Simulation summary

Q: What does r2SCAN give for SrMgZn2Al2 in P-3m1?
A: The max. NQR freq. (Al) is 2.57 MHz.

Task: estimate the r2SCAN result for BaPa2N4 in Fd-3m.
Answer: max. NQR freq. (N) 0.055 MHz

Task: estimate the r2SCAN result for EuFe4Sb12 in Im-3.
Answer: max. NQR freq. (Sb) 67.3 MHz

Q: What does r²SCAN+U give for Sr₂NiCmO₆ in Fm3̄m, No. 225?
A: The max. NQR freq. (O) is 1.79 MHz.

Task: estimate the r2SCAN result for Sr₂InRhO₆ in Fm3̄m, No. 225.
Answer: max. NQR freq. (O) 1.90 MHz

Q: What does r2SCAN give for Li₄Ag₄Al in I4/mmm, No. 139?
A: The max. NQR freq. (Al) is 1.03 MHz.

Q: What does r2SCAN give for Rb₂KIrH₆ in Fm3̄m, No. 225?
A: The max. NQR freq. (H) is 0.070 MHz.

Q: What does r2SCAN give for Ba₂MgAl in Cmcm, No. 63?
A: The max. NQR freq. (Al) is 0.556 MHz.

Q: What does r²SCAN+rVV10 give for Fr2TlInBr6 in Fm-3m?
A: The max. NQR freq. (Br) is 98.5 MHz.

Q: What does r2SCAN give for Cd3BeS4 in P-43m?
A: The max. NQR freq. (S) is 1.68 MHz.

Q: What does r²SCAN+rVV10 give for BaMgBiSb in I4/mmm, No. 139?
A: The max. NQR freq. (Sb) is 230 MHz.

Q: What does r2SCAN give for Rh12GaB6 in Im-3?
A: The max. NQR freq. (B) is 0.228 MHz.